Relaxed structures from a DFT study of P at the coincidence interface of Ir(111) with β-Si3N4(0001)

They can include metastable forms and reference structures, such as a clean host or a free molecule. Learned potentials proposed many of the starting structures, and made any amorphous part.

A slab (Ir125N96PSi72, net moment 1 μB), relaxed in r2SCAN with the first 67 atoms held:
294
Lattice="13.5935 0 0 -6.7967 11.7723 0 0 0 34.08" pbc="T T F"
N 4.512 0.007 15.265
N 11.263 1.143 15.309
N 2.021 1.412 15.267
N 6.974 1.462 15.267
Si 5.238 1.579 15.294
N 4.63 4.959 15.343
N 0.153 5.286 15.309
N 8.916 5.365 15.309
N -2.256 8.92 15.267
N 1.944 9.202 15.343
N 6.962 9.406 15.343
Si -1.286 10.365 15.294
Si -4.009 11.622 15.294
Si -1.24 2.526 15.41
Si 9.57 3.73 15.41
Si -1.59 5.539 15.41
Si 5.612 6.444 15.424
Si 2.74 7.608 15.424
Si 5.184 9.514 15.424
N 11.308 3.931 15.517
N 4.512 7.856 15.495
Si 10.638 0.276 16.682
Si 7.883 1.437 16.733
Si 1.588 2.211 16.733
N 4.718 2.366 16.71
N 2.419 3.825 16.675
Si 4.221 4.007 16.731
Si 1.216 5.178 16.682
Si 8.479 6.34 16.682
N 6.784 6.451 16.665
N 2.16 6.59 16.665
N -4.545 8.058 16.675
Si -2.731 8.146 16.733
Si 7.99 9.528 16.731
Si 1.325 10.032 16.731
N -0.345 10.422 16.71
N 4.593 10.525 16.665
N -4.431 10.778 16.71
N 2.068 11.683 16.675
N -0.155 2.509 16.801
N 9.012 2.798 16.801
N -2.118 6.487 16.801
Ir 4.514 1.592 18.641
Ir 10.074 1.666 18.585
Ir 0.295 3.995 18.585
Ir 9.963 6.134 18.585
Ir -3.658 10.989 18.641
Ir -0.913 10.986 18.641
Ir -0.835 1.588 18.661
Ir 8.554 3.848 18.661
Ir 7.115 6.255 18.73
Ir -0.98 6.359 18.661
Ir 1.825 6.401 18.73
Ir 4.596 10.91 18.73
Ir 11.308 3.931 18.84
Ir 3.032 3.961 18.783
Ir 5.827 3.951 18.783
Ir 8.624 8.521 18.783
Ir 0.473 8.669 18.783
Ir 7.236 10.947 18.783
Ir 1.879 11.084 18.783
Ir 1.815 1.53 18.889
Ir 7.179 1.582 18.889
Ir 4.49 6.31 18.857
Ir 3.184 8.647 18.857
Ir 5.862 8.61 18.857
Ir -2.255 8.682 18.889
P 5.491 11.486 5.641
N 4.517 0.009 6.499
N 11.295 3.848 6.546
N 4.509 7.917 6.518
N 11.623 0.807 6.726
N 2.071 1.449 6.722
N 6.99 1.419 6.708
Si -1.136 2.443 6.663
N 4.495 5.065 6.737
N 0.153 5.277 6.737
N 8.853 5.345 6.736
N -2.311 8.937 6.704
N 2.043 9.296 6.7
N 6.935 9.487 6.738
Si 5.272 9.543 6.788
Si 2.817 0.049 6.948
Si 5.403 1.461 6.94
Si 2.821 7.911 6.946
Si -1.474 10.283 6.936
Si 9.624 3.96 6.978
Si -1.436 5.321 6.967
Si 5.301 6.435 6.972
N 9.047 0.013 8.048
N 9.016 7.87 8.049
Si -2.811 8.04 8.039
Si 1.523 10.151 8.047
Si 7.996 1.439 8.057
Si 1.548 2.318 8.07
N 4.716 2.475 8.133
N 2.254 3.937 8.086
Si 4.008 4.141 8.055
Si 1.2 5.352 8.058
Si 8.317 6.243 8.057
N -2.108 6.377 8.146
N 2.269 6.805 8.142
Si 7.977 9.313 8.065
N -0.256 10.383 8.136
Si 10.781 0.113 8.178
N -0.238 2.484 8.154
N 9.117 2.835 8.16
N 6.54 6.502 8.156
N -4.502 10.724 8.153
N 4.64 10.278 8.251
N 4.518 0.009 9.528
N 11.32 1.032 9.576
N 1.994 1.448 9.582
N 7.029 1.485 9.569
Si 5.26 1.642 9.6
Si -1.24 2.483 9.584
Si 9.535 3.763 9.626
N 11.313 3.94 9.556
N 4.542 4.939 9.582
N 0.227 5.412 9.58
N 8.763 5.362 9.576
Si -1.538 5.566 9.62
Si 5.547 6.394 9.627
Si 2.718 7.68 9.618
N 4.497 7.832 9.579
N -2.268 8.857 9.561
N 1.967 9.289 9.571
N 7.013 9.327 9.584
Si 5.246 9.453 9.636
Si -1.25 10.311 9.599
Si -4.064 11.614 9.611
N 9.049 0.002 11.012
Si 10.813 0.181 11.027
Si 8.011 1.442 11.005
Si 1.519 2.318 11.006
N -0.257 2.486 11.032
N 4.751 2.501 11.02
N 9.047 2.889 11.047
N 2.245 3.935 11.027
Si 4.009 4.12 11.016
Si 1.205 5.369 11.015
Si 8.314 6.233 11.013
N -2.053 6.417 11.046
N 6.547 6.41 11.049
N 2.233 6.816 11.046
N 9.039 7.851 11.017
Si -2.793 8.034 11
Si 7.995 9.285 11.015
Si 1.525 10.153 11.012
N -0.247 10.326 11.017
N -4.562 10.735 11.023
N 4.748 10.336 11.062
N 4.51 0.007 12.427
N 1.996 1.443 12.446
N 7.014 1.463 12.442
N -2.275 8.886 12.441
Si -1.246 10.339 12.45
N 11.325 1.045 12.458
Si 5.238 1.628 12.45
Si -1.244 2.496 12.483
Si 9.544 3.752 12.494
N 11.308 3.932 12.505
N 4.528 4.974 12.465
N 0.206 5.386 12.459
N 8.8 5.36 12.457
Si -1.559 5.551 12.492
Si 5.556 6.423 12.496
Si 2.748 7.665 12.493
N 4.511 7.855 12.507
N 2.006 9.281 12.462
N 7 9.307 12.468
Si 5.231 9.476 12.503
Si -4.055 11.597 12.453
Si 10.816 0.194 13.897
Si 8.011 1.446 13.879
Si 1.515 2.318 13.879
N -0.257 2.485 13.931
N 4.744 2.499 13.878
N 9.041 2.897 13.935
N 2.251 3.94 13.937
Si 4.031 4.121 13.905
Si 1.198 5.372 13.894
Si 8.319 6.227 13.894
N -2.046 6.413 13.934
N 6.56 6.424 13.922
N 2.248 6.798 13.921
N 9.034 7.854 13.935
Si -2.788 8.03 13.877
Si 7.988 9.305 13.906
Si 1.517 10.138 13.903
N -0.244 10.333 13.877
N 4.727 10.345 13.927
N -4.558 10.733 13.88
N 2.252 11.771 13.932
Ir 11.317 0.819 20.843
Ir 0.403 5.487 20.844
Ir 8.613 5.475 20.844
Ir 0.423 0.786 20.996
Ir 3.198 0.764 20.951
Ir 5.829 0.762 20.952
Ir 8.603 0.817 21.021
Ir -0.931 3.137 21.004
Ir 1.762 3.138 21.019
Ir 4.486 3.136 20.956
Ir 9.948 3.147 21.004
Ir 7.238 3.154 20.995
Ir -2.279 5.496 21.004
Ir 3.113 5.493 20.971
Ir 5.866 5.467 20.984
Ir -3.623 7.824 21.019
Ir -0.919 7.839 20.997
Ir 7.252 7.817 20.97
Ir 1.772 7.871 20.983
Ir 4.512 7.851 21.019
Ir -4.985 10.185 20.954
Ir 0.444 10.232 20.955
Ir 3.171 10.242 20.972
Ir 5.899 10.216 20.985
Ir -2.286 10.257 20.953
Ir 1.791 -0.001 23.196
Ir 4.513 0.003 23.216
Ir 7.231 0.009 23.178
Ir 0.423 2.35 23.202
Ir 3.149 2.353 23.179
Ir 5.87 2.362 23.197
Ir 8.591 2.371 23.204
Ir 11.304 2.352 23.187
Ir -0.917 4.709 23.184
Ir 1.794 4.721 23.189
Ir 4.5 4.707 23.186
Ir 7.222 4.723 23.196
Ir 9.948 4.719 23.185
Ir -2.273 7.059 23.203
Ir 0.449 7.069 23.196
Ir 3.143 7.075 23.193
Ir 5.87 7.053 23.192
Ir 8.583 7.062 23.189
Ir -3.638 9.418 23.178
Ir -0.92 9.42 23.196
Ir 1.795 9.435 23.186
Ir 4.526 9.425 23.194
Ir 7.243 9.414 23.186
Ir 3.159 11.771 23.189
Ir 5.868 11.762 23.195
Ir 1.792 1.57 25.412
Ir 4.506 1.571 25.39
Ir 7.228 1.578 25.412
Ir 9.953 1.58 25.392
Ir 12.666 1.571 25.403
Ir 0.428 3.928 25.391
Ir 3.143 3.926 25.394
Ir 5.871 3.93 25.4
Ir 8.59 3.932 25.403
Ir 11.309 3.928 25.403
Ir -0.92 6.28 25.403
Ir 1.789 6.281 25.404
Ir 4.511 6.282 25.402
Ir 7.236 6.278 25.404
Ir 9.953 6.277 25.393
Ir -2.279 8.637 25.412
Ir 0.436 8.636 25.4
Ir 3.154 8.639 25.401
Ir 5.875 8.635 25.402
Ir 8.598 8.629 25.395
Ir -3.638 10.987 25.39
Ir -0.923 10.998 25.39
Ir 1.798 11.001 25.395
Ir 4.514 10.997 25.404
Ir 7.23 10.99 25.4
Ir 0.437 0.784 27.581
Ir 3.157 0.786 27.575
Ir 5.87 0.786 27.576
Ir 8.591 0.794 27.574
Ir 11.305 0.786 27.574
Ir -0.928 3.145 27.576
Ir 1.788 3.138 27.572
Ir 4.514 3.145 27.56
Ir 7.229 3.143 27.579
Ir 9.954 3.146 27.577
Ir -2.283 5.491 27.576
Ir 0.439 5.494 27.575
Ir 3.15 5.498 27.569
Ir 5.872 5.493 27.576
Ir 8.592 5.501 27.576
Ir -3.637 7.849 27.573
Ir 7.232 7.848 27.568
Ir -0.925 7.854 27.578
Ir 1.79 7.851 27.575
Ir 4.513 7.852 27.576
Ir -5.006 10.206 27.56
Ir -2.284 10.209 27.577
Ir 0.438 10.204 27.559
Ir 3.155 10.208 27.568
Ir 5.876 10.209 27.575
